DFT results

tetragonal scheelite VBiO<sub>4</sub> / the RPA on two polymorphs / change in the energy above the starting phase on going from DFT to RPA: 0.0 meV atom⁻¹ / RPA energy relative to the starting structure: 0.0 meV atom⁻¹
VNbO<sub>5</sub> in Pnma / the RPA on two polymorphs / change in the energy above the starting phase on going from DFT to RPA: 0.0 meV atom⁻¹ / RPA energy relative to the starting structure: 0.0 meV atom⁻¹
CaCO<sub>3</sub> in P-1 / the RPA on two polymorphs / change in the energy above the starting phase on going from DFT to RPA: 0.0 meV atom⁻¹ / RPA energy relative to the starting structure: 0.0 meV atom⁻¹ / reduction in the energy above the starting structure due to the RPA correction: 0.0 meV atom⁻¹
diamond-cubic Ge in Fd-3m / the RPA on two polymorphs / change in the energy above the starting phase on going from DFT to RPA: 0.0 meV atom⁻¹ / RPA energy relative to the starting structure: 0.0 meV atom⁻¹